DFT results

Task: estimate the r²SCAN result for Hf$_{6}$MnIr$_{5}$ (Immm, orthorhombic).
Answer: average net Bader charge per Hf atom 1.70 e, average net Bader charge per Mn atom -0.57 e and average net Bader charge per Ir atom -1.92 e

Task: estimate the r²SCAN result for MnRh$_{4}$Al$_{3}$ (Pmmm, orthorhombic).
Answer: shear modulus of elasticity 112 GPa, Young modulus 285 GPa, Poisson ratio 0.27, calculated density 8.48 g/cm³, B 204 GPa and universal anisotropy index A^U 0.04

Task: estimate the r²SCAN shifted to the HSE06 gap result for BaYAgO$_{3}$ (P2$_{1}$/m, monoclinic).
Answer: 589 nm index of refraction with vibration direction nearly normal to (001) 2.05, refractive index n along [010] at λ = 589 nm 2.12 and n(589 nm) at 4° from the a axis 2.15

Task: estimate the HSE result for Li$_{3}$ScAs$_{2}$ (P$\bar{3}$m1, trigonal).
Answer: calculated direct band gap 1.35 eV, calculated band gap with SOC 0.24 eV and calculated lowest direct bandgap including spin-orbit interaction 1.30 eV

Task: estimate the r²SCAN result for CaMg$_{2}$Zn$_{9}$ (R$\bar{3}$m, rhombohedral).
Answer: CIELAB lightness 88, a* (CIELAB colour) -1, yellowness (b*) -1 and CIELAB chroma C* 2

Q: What does r²SCAN give for BeF2 (P6222)?
A: The mean Bader basin volume V$_{Bader}$ of Be is 1.3 Å^3 and the mean Bader basin volume V$_{Bader}$ of F is 17.1 Å^3.

Task: estimate the r²SCAN+U result for SrNi$_{3}$Pd$_{4}$O$_{12}$ (Im$\bar{3}$, cubic).
Answer: logarithmic derivative of the magnetic moment with respect to volume 0.07 and B 204 GPa

Task: estimate the r²SCAN result for Zr$_{4}$Ti$_{3}$Co$_{2}$ (C2/m, monoclinic).
Answer: volume per atom 18.6 Å³ per atom